| Compound | Space group | System | Functional | Remark | Result |
|---|---|---|---|---|---|
| Ir3B2 | Fdd2 | - | HSE06 | doubtful: it includes the strain energy of another functional's geometry | ΔH_f -0.3 eV per atom |
| Ca3NiAl3Si2 | P-62m | - | PBEsol | without LO-TO splitting | highest-frequency Γ mode without LO–TO splitting 327 cm-1 |
| LiRhS2 | P-3m1 | - | r2SCAN | - | a-axis length 3.561 Å; unit-cell edge length c 5.696 Å; crystallographic density D_x 4.617 g/cm3; mean NN distance 2.450 Å; smallest interatomic separation 2.393 Å |
| Tl2HgSiSe4 | I-42m | neutral Si-on-Hg antisite, 32-atom supercell, referenced to the pure elements | r2SCAN | - | ΔE_f 0.9 eV |
| Ta3NbMn2(101) surface | P4/mmm | 11.7 Å slab | OFR2 | - | E_vac − E_F 4.0 eV |
| CoIn2(010) surface | Fddd | 9.4 Å slab | PBEsol | - | mean NN distance 2.526 Å; extent of the slab's atomic coordinates along the surface normal 8.521 Å; smallest interatomic separation 2.352 Å |
| BaCu2In | P6_3/mmc | - | r2SCAN | - | ΔH_f -0.2 eV per atom |
| CsFeI3 | C2/m | - | SCAN+rVV10 | doubtful | average electron effective mass 4.26 m_e |
| Y2Au2Pb | P4_2/mnm | substitutional Sn impurity at the Pb site, substituted fraction x = 1/8 | r2SCAN | - | electronic density of states near the Fermi level (within about 0.4 eV) 0.441 states/eV per atom |
| 1T-PtSe2 | P-3m1 | Sn substituting for Se, 1 in 18 | r²SCAN+D3(BJ) | - | a-axis length 3.752 Å; unit-cell edge length c 5.101 Å; ⟨d⟩ from the doped site to its 3 NNs 2.680 Å; relative change in volume per atom -1.426 % |
| RhPd2Cu9 | P4/mmm | substitutional Zn impurity at the Pd site, substituted fraction x = 1/8 | r2SCAN | - | electronic density of states near the Fermi level (within about 0.4 eV) 0.525 states/eV per atom |
| MoRuGe4 | P2_1/m | - | r2SCAN | - | volume per atom 16 Å³ per atom |
| SrCaMgP2(110) surface | Cmc2_1 | 8.2 Å slab | r2SCAN | - | VBM depth below vacuum 3.1 eV |
| Sc3In3Ga2N8 | Cm | neutral Ga-on-In antisite (site 3 of 3), 48-atom supercell, referenced to the pure elements | MACE-MPA-0+D3(BJ) (machine-learned potential) | - | ΔE_f -0.8 eV |
| CaRh6Ge3Sb | P-6m2 | neutral Rh vacancy (11-fold site), 33-atom supercell, referenced to the pure elements | HSE06 | doubtful: it includes the strain energy of another functional's geometry | ΔE_f 2.1 eV |
| YScIrZn(110) surface | F-43m | 7.1 Å slab | optB88-vdW | - | E_vac − E_F 3.1 eV |
| Ni4Al | Imma | - | EAM (force field) | - | lowest ω_opt(Γ) (< 0 if imaginary) -46.96 cm-1 |
| TiIrSi | Pnma | - | vdW-DF-cx | - | electronic density of states near the Fermi level (within about 0.4 eV) 0.650 states/eV per atom |
| HfZrN2(010) surface | Pmmn | 6.8 Å slab | PBEsol | - | calculated band gap E_g 0.0 eV |
| RbKMg2Bi2 | P4mm | substitutional Cs impurity at the K site, substituted fraction x = 1/4 | r2SCAN | - | a-axis length 4.955 Å; unit-cell edge length c 8.713 Å; ⟨d⟩ from the doped site to its 9 NNs 3.917 Å; relative change in volume per atom 2.043 % |
| FePt2Zn(110) surface | P4/mmm | 7.8 Å slab | r2SCAN | - | electronic density of states near the Fermi level (within about 0.2 eV) 0.506 states/eV per atom; largest local magnetic moment (spin contribution) 3.427 Bohr magnetons |
| K4ZnBi2 | C222_1 | substitutional Te impurity at the Bi site, substituted fraction x = 1/8 | r2SCAN | - | a-axis length 6.375 Å; lattice parameter b 10.44 Å; unit-cell edge length c 17.32 Å; mean dopant–nearest-neighbour distance 2.709 Å; relative change in volume per atom -0.086 % |
| SrMgIn3(100) surface | I-4m2 | 9.3 Å slab | HISS | doubtful | electronic density of states near the Fermi level (within about 0.2 eV) 0.357 states/eV per atom |
| Hf2Au8Zn | C2/m | neutral Au-on-Hf antisite, 33-atom supercell | LDA | - | electronic density of states near the Fermi level (within about 0.4 eV) 0.319 states/eV per atom |
| tellurium trioxide | C2/m | - | HSE06+D3 | - | calculated minimum direct band gap 4.423 eV; harmonic average of the effective mass of holes over crystal directions 2.824 m_e |
| Ni5Si3 | P6_3/mcm | - | HSE06 | - | electronic density of states near the Fermi level (within about 0.4 eV) 0.246 states/eV per atom |
| rhenium trioxide(10-10) surface | P6/mmm | 12.3 Å slab | OFR2 | - | electronic density of states near the Fermi level (within about 0.2 eV) 0.260 states/eV per atom |
| Hf3S2SeTe3 | R3 | two-dimensional structure, N = 2 layers | mBEEF | - | CBM depth below vacuum 4.9 eV |
| ZrRuCoGa(110) surface | F-43m | 10.8 Å slab | r2SCAN | - | specific surface energy 2.2 J/m² |
| KScTi2O6(001) surface | C2/c | 5.9 Å slab | r2SCAN | - | specific surface energy 0.5 J/m² |
| CaHfSiO5 | C2/c | substitutional Lu impurity at the Ca site, 16.7% Lu substitution | HSE06 | - | calculated widest DOS gap near the Fermi level E_F 6.468 eV; calculated E_LUMO − E_HOMO 0.000 eV |
| Pb2CdSnTe4 | R3m | neutral Pb-on-Te antisite (next to 3 Pb and 3 Sn), 32-atom supercell, referenced to the pure elements | PET-MAD-S 1.6 (machine-learned potential) | - | ΔE_f 1.7 eV |